Computed values

At the AM05 level, a neutral Al vacancy (site 1 of 4) in InAl4P3As2 (R3m) (40-atom cell) (remark: doubtful: the moment doesn't fit the electron count, so bands are partly filled on this k-mesh) shows a net spin magnetization integrated over the cell of 1.221 μ_B and a maximum site-projected spin moment of 0.243 μ_B.
According to MACE-MPA-0 (machine-learned potential), corundum-type indium oxide(0001) surface (R3̄c) (slab thickness = 7.3 Å) has a γ_surf of 1.1 J/m^2.
At the GGA-PBEsol level, Ag₂AlAs₂GaI₂(100) surface (C2) (slab thickness = 12.3 Å) shows a CBM depth below vacuum of 4.1 eV.
At the HSE level, the (100) surface of Pb3SSeTe (I4mm) (6.5 Å film) shows a CBM depth below vacuum of 3.9 eV.
According to GGA-PBEsol, the (010) surface of AlNbO4 (Pnc2) (11.5 Å film) has a γ_surf of 1.9 J/m^2.
According to r²SCAN, Si₂Sn(100) surface (I4̄m2) (8.2 Å layer with hydrogen surface passivation) has a surface formation energy with respect to the bulk and H₂ molecules of 0.204 J/m^2.
According to GGA-PBE, m-zirconia(010) surface (slab thickness = 7.9 Å) has a valence band maximum below the vacuum level of 3.7 eV.
According to HSE06@PBE, the (11-20) surface of YNaOS (P3m1) (4.2 Å film) has a valence band maximum below the vacuum level of 5.7 eV.